tetragonal cesium lithium silicide Cs3LiSi5 [P4mm, no. 99] by r2SCAN meta-GGA -> mass density 2.54 g cm⁻³, cohesive energy 3.04 eV atom⁻¹
tetragonal GdZnAsO [P4/nmm, no. 129] by r2SCAN meta-GGA -> average volume per atom 17.5 Å³ per atom
Nb3C7 [Pmmm] by DFT (PBE) -> average volume per atom 13.3 Å³ per atom
LiMn2F6 [P1] by r²SCAN+U -> ΔEf -2.92 eV atom⁻¹
monoclinic Gd-Mg-Co compound Gd4Mg3Co2 [P2/m, no. 10] by r2SCAN meta-GGA -> ΔEf -0.09 eV atom⁻¹
orthorhombic Cs2SnI2Br4 [Imm2, no. 44] by r2SCAN meta-GGA -> r2SCAN-calculated ε_inf 3.76
hexagonal Hf-Co compound HfCo5 [P6/mmm, no. 191] by DFT (PBE) -> magnetic moment per atom 1.09 Bohr magnetons per atom
Sr2Bi2Te5 [P-3m1] by r²SCAN+rVV10 -> average volume per atom 36.0 Å³ per atom
monoclinic magnesium tantalum hydride Mg2Ta7H11 [C2, no. 5], element: H by r2SCAN meta-GGA -> binding energy averaged over all H atoms in the crystal 0.47 eV atom⁻¹, H-induced volumetric strain with respect to the empty framework 13.7 %, E_hull of the fully H-depleted phase (that phase excluded from the hull) 146 meV per atom
CdPdCl4 [P-421m] by r²SCAN+rVV10 -> average volume per atom 24.4 Å³ per atom
rhombohedral barium iridium germanide Ba4Ir3Ge5 [R3, no. 146] by DFT (PBE) -> average volume per atom 26.8 Å³ per atom
monoclinic arsenic triiodide [P21/c, no. 14] by r²SCAN+D4 -> mass density 4.75 g cm⁻³; vs experimental value: AsI3 (hexagonal, R-3): density = 4.73 g/cm³ (298 K)
hexagonal potassium vanadium bromide KVBr3 [P63/mmc, no. 194] by a test of r²SCAN+U+rVV10's magnetic order (no splitting calculated) -> average altermagnetic spin splitting (HSE06) 0.000 eV
orthorhombic Y-Sc-Pt compound Y2ScPt3 [Immm, no. 71] by r2SCAN meta-GGA -> ΔEf -1.34 eV atom⁻¹
monoclinic lead nickel oxide Pb2Ni3O8 [C2/m, no. 12] by r²SCAN+U -> magnetic moment per atom 0.00 Bohr magnetons per atom
orthorhombic manganese molybdate [Cmcm, no. 63] by DFT (PBE) -> ΔEf -1.85 eV atom⁻¹; vs experimental value: MnMoO4 (C2/m): formation enthalpy = -284.8 kcal/mol (298 K, solution calorimetry)
trigonal Ba2EuNiTa2O9 [P-3m1, no. 164] by r²SCANh -> magnetic moment per atom 0.33 Bohr magnetons per atom
orthorhombic manganese iron sulfide MnFeS2 [Pmn21, no. 31] by r2SCAN meta-GGA -> computed band-gap energy 0.59 eV
CuMnTe2 [I-42d] by r²SCAN+rVV10 -> mass density 5.69 g cm⁻³, cohesive energy 3.41 eV atom⁻¹, Fermi-level density of states 0.397 per eV per atom
YAP (yttrium orthoaluminate) by a fit to the RPA's screening (on r²SCAN's bands) -> range-separation parameter 1.49 Å⁻¹
rhombohedral perovskite rubidium germanium iodide by r²SCAN+rVV10 -> ΔEf -0.86 eV atom⁻¹
trigonal triniobium octabromide [P3m1, no. 156] by r²SCAN+D4 -> maximum local magnetic moment 0.19 μ_B, volume magnetization μ0M 0.00 T, ferromagnetic stabilization energy relative to the lowest competing magnetic order -2 meV per magnetic atom
trigonal Gd2AsI2 [P-3m1, no. 164] by r²SCAN+rVV10 -> ΔEf -1.69 eV atom⁻¹
trigonal strontium europium platinum phosphide SrEuPt2P2 [P-3m1, no. 164] by r2SCAN meta-GGA -> average volume per atom 21.3 Å³ per atom